First-principles data

Q: What does r2SCAN with semicore states give for a Ga atom (bonded to 4 O at 1.81 to 1.89 Å) (the higher in coupling of 2 such) in non-crystalline In–Ga–Zn oxide with [In]:[Ga]:[Zn] = 1:3:2 (undefected host, quenched structure no. 4) (remark: such values missed their lab check; a learned potential made the glass)?
A: The ⁷¹Ga C_Q is 20.9 MHz.

Q: What does rev-vdW-DF2//r2SCAN+rVV10 give for the reaction Hf* + 4 F* + 2 Al(CH3)3(g) → Hf vacancy + HfF2(CH3)2(g) + 2 AlF(CH3)2(g) at a top Hf atom (originally bonded to 6 F) on amorphous HfF4 (1.39 nm² cell) (remark: r2SCAN+rVV10 missed its lab check on which materials etch; one site of one small amorphous model)?
A: The ΔE_rxn per atom removed (overall reaction) is 2.59 eV.

Q: What does rev-vdW-DF2 give for the sublimation 1/4 Zn4(C2H7N2)4(Et)4(s) → ZnC4H12N2(g) (C2H7N2 has SMILES CN(C)[NH-]) (molecular crystal, space group P21/c, 4 formula units per primitive cell) (remark: this method missed its lab check on differences between like compounds; this functional's sublimation energies depend on the pseudopotentials)?
A: The sublimation energy at 0 K without ZPE is 154.8 kJ/mol and the latent heat of sublimation at 298 K, estimated by subtracting 2RT from the static energy is 149.9 kJ/mol.

Q: What does r2SCAN-D4//ωB97X-D3(BJ) give for the H-loss channel forming GaH2⁻ in DEA to gaseous GaH3 (remark: not checked against measurements)?
A: The 0 K thermochemical threshold energy is 2.21 eV.

Task: estimate the ωB97M-V//ωB97X-D3(BJ) result for the gas-phase dissociative electron attachment e⁻ + HNEtMe → NEtMe⁻ + H (parent molecule: ethylmethylamine) (remark: not checked against measurements).
Answer: 0 K thermochemical threshold energy 3.35 eV

Q: What does LAK on r2SCAN geometries give for SnO2 (P42/mnm) with Zr on 3.12% of the Sn sites (8.6×10²⁰ cm⁻³) (periodic array of neutral dopants, at the undoped r2SCAN lattice, no spin-orbit coupling) (remark: not checked against measurements)?
A: The mean energy of the second-lowest Zr d level in the conduction band (above the valence band edge) is 5.62 eV, the bottom of the second-lowest Zr d level in the conduction band (above the valence band edge) is 5.22 eV, the top of the second-lowest Zr d level in the conduction band (above the valence band edge) is 6.01 eV, the filling of the second-lowest Zr d level in the conduction band is 0.0 % and the share on Zr of the second-lowest Zr d level in the conduction band is 66 %.

Task: estimate the r2SCAN+rVV10 result for the reaction O-SiH(NMe2)2* + H2O + H2O → O-SiH(NMe2)(OH)* + HNMe2 + H2O (co-reactant's ligand exchange; following O-H* + SiH(NMe2)3 → O-SiH(NMe2)2* + HNMe2; the grafted Si is bonded to one O of the surface) on silanol-terminated SiO2(101) in the α-cristobalite structure, αOH = 4.9 OH/nm² (single silanols only) (surface cell area 1.63 nm²).
Answer: ΔE_ZPE of the intrinsic activation barrier (adsorbed state → TS) 0.07 eV, ΔZPE of the transition state relative to the separated reactants 0.28 eV, zero-point correction to the co-adsorption energy of both molecules before reaction 0.21 eV and zero-point vibrational contribution to the energy of reaction, from isolated reactants to isolated products 0.08 eV

Q: What does LAK on r2SCAN geometries give for a Zn atom (bonded to 4 O; 3.28 Å from the defect) at an O vacancy holding one H (charge -1; as H on metal; the missing O was bonded to 1 In and 2 Zn; nearest metals Zn at 1.9 Å, Zn at 2.3 Å, Zn at 2.9 Å, In at 2.9 Å and Zn at 3.3 Å) in non-crystalline In–Ga–Zn oxide with [In]:[Ga]:[Zn] = 1:1:2 (remark: such values missed their lab check; a learned potential made the glass; it may ionize in a larger cell; metals trap two of the electrons, and in HSE06 such forms are almost never as stable as charge +1; includes a lasting rearrangement of the glass)?
A: The ⁶⁷Zn NQCC (C_Q) is 16.2 MHz.

Q: What does PBEsol on rescaled r2SCAN geometries give for interstitial C (C_i) in cubic RuSi in No. 221 (lowest-energy site, C coordinated by 2 Si and 4 Ru, C from CH4 with H2 as by-product) (remark: not checked against measurements)?
A: The heat of solution without zero-point correction is 4.74 eV and the impurity solution energy after r2SCAN zero-point correction is 4.22 eV.

Q: What does r2SCAN+rVV10 give for a free-standing (101) slab of polar orthorhombic (Pca21) Hf0.5Zr0.5O2 with 8 cation layers (polar axis c, Hf and Zr in alternate planes, at -1.5% biaxial strain, with 1 × (OH⁻ added on the positive face and H⁺ added on the negative face) per 36 Å² cell) (remark: not checked against measurements)?
A: The polar displacement at the film centre normalised to bulk, projected on the bulk polarisation direction is 112 %, the magnitude of the in-plane relative cation–anion displacement in the middle of the slab is 0.239 Å and the relative cation–anion displacement at the centre of the film (positive for cations shifted towards the positive surface) is 0.236 Å.

Task: estimate the HSE06 on r2SCAN geometries result for an O atom (bonded to 3 Ga; 3.90 Å from the defect) at interstitial H (charge -1; as H on metal; nearest metals Ga at 1.6 Å, Ga at 2.1 Å, Ga at 2.8 Å, Ga at 2.8 Å and Ga at 3.5 Å) in amorphous Ga2O3 (a-Ga2O3) (remark: such values missed their lab check; a learned potential made the glass; usually not the lowest form at this charge).
Answer: C_Q(¹⁷O) 5.02 MHz

Q: What does r2SCAN on r2SCAN+rVV10 geometries give for a surface Ru atom (bonded to 6 Al and 4 Ru, and to S of the adsorbate; 0.1 Å above the adsorbate-free surface's top heavy atom; one of 2 alike) beside intact adsorbed MeSH on bare RuAl(110) (coverage 1.00 per nm²) (remark: at best metastable, as a reacted form is lower)?
A: The net Bader charge of the ruthenium atom in the ground state is -1.53 e and the Bader charge on core-ionised Ru, counting the hole's positive charge is -1.41 e.

Q: What does transition-state theory on r2SCAN+rVV10 give for the reaction P=O + H2O → P(OH)-OH of one molecule with one P=O bond in borophosphosilicate glass with three B and two P to 14 Si (modelled as Si28B6P4O75) (at one 1.46 Å bond picked for a low product, with the attacked P bonded to 4 O, and the double bond's O to 1 P) (remark: not checked against measurements; the glass is a bond-switching model; other bonds change too; no tunnelling or back reaction)?
A: The log10 of the number of reactions per bond per second at 400 °C when equilibrated with the gas at 1 bar is -6.0 and the log10 of the number of reactions per bond per second at 900 °C when equilibrated with the gas at 1 bar is -1.4.

Q: What does r2SCAN-D4//ωB97X-D3(BJ) give for gaseous IrMeCl2 (name: dichloro(methyl)iridium) (remark: not checked against measurements; a ground state's spin is unsure)?
A: The adiabatic ionization energy is 9.06 eV.

Task: estimate the DFT (PBEsol) result for ZrO2:Sr,Ta (3.12 and 6.25 cat%, respectively) in the monoclinic P21/c phase (zero external stress, random alloy modelled by one Zr29Ta2SrO64 SQS) (remark: not checked against measurements).
Answer: direction-averaged optical permittivity 5.33

Q: What does ωB97M-V//PBE0-D3(BJ) give for the gas-phase reaction La(iBu)3 → La(iBu)2 + iBu (remark: not checked against measurements)?
A: The DH_298 (bond dissociation enthalpy) is 288.6 kJ/mol, the ΔG_rxn at 298 K and 1 bar is 226 kJ/mol, the ΔG_rxn at 500 K and 1 bar is 180 kJ/mol and the ΔG_rxn at 700 K and 1 bar is 134 kJ/mol.